ordered Hf0.5Zr0.5Si2C3 (Cm), (001) biaxial strain, ε = -1% | SevenNet-l3i5 (machine-learned potential) | cell volume per atom: 11.9 A^3/atom
SrCuTeF (P4/nmm) | r2SCAN | cell volume per atom: 20.7 A^3/atom
ordered LaPd2Ga0.5Al1.5 (P-4m2) | LDA+SOC | cell volume per atom: 18.7 A^3/atom
SrPdNiSi5 (Imm2) | r2SCAN | cell volume per atom: 16.5 A^3/atom